DFT results

Formula; Space group; System; Theory; Remark; Result
TiAl; P-6m2; -; SCAN; doubtful; net magnetic moment μ 0.36 μ_B/atom
tetragonal Pd2Pt3; I4/mmm; -; EAM (force field); -; compression modulus 257 GPa
orthorhombic TaSi; Cmmm; -; DFT-LDA; -; "polycrystalline transverse sound velocity 2.848 km s⁻¹; Debye characteristic temperature from elastic data 382.3 K"
V4CN3; P3m1; -2.25% uniaxial strain along [11-20]; r²SCAN; -; "near-Fermi-level density of states (DOS, window half-width ≈ 0.2 eV) 0.622 states/eV per atom; strain energy 2.093 meV per atom; uniaxial stress σ (positive in tension) -3.216 GPa"